We ran PET-OMat-S (machine-learned potential) on the Co-Ag-Au-Sn compound CoAg3Au2Sn8 (space group Pm, No. 6) and found that its cell volume per atom is 23.6 Å³ per atom.
We ran DFT (LDA) on Ni5GaP (space group P4/mmm) and found that its cell volume per atom is 10.9 Å³ per atom.
We ran DFT-PBEsol on Sn2Te2Se (space group Cmc21, No. 36) and found that its cell volume per atom is 29.0 Å³ per atom.
We ran DFT-PBEsol on the Zr-Mo compound Zr5Mo2 (space group I4/mmm, No. 139) and found that its cell volume per atom is 20.0 Å³ per atom.
We ran DFT-r2SCAN on Ag2ZnAl2S5 (silver zinc aluminum sulfide) (space group Cm, No. 8) and found that its cell volume per atom is 20.8 Å³ per atom.
When the W-Mo compound WMo3 (space group P2/m, No. 10) is calculated with DFT-PBEsol, the cell volume per atom is 15.4 Å³ per atom.
When In4GaScN6 (indium gallium scandium nitride) (space group P3, No. 143) is calculated with AM05, the cell volume per atom is 14.8 Å³ per atom.
We ran DFT-PBEsol on the Nb-Cr-Sn compound Nb6Cr2Sn (space group Imm2, No. 44) (+3% (001) biaxial strain) and found that its cell volume per atom is 16.9 Å³ per atom.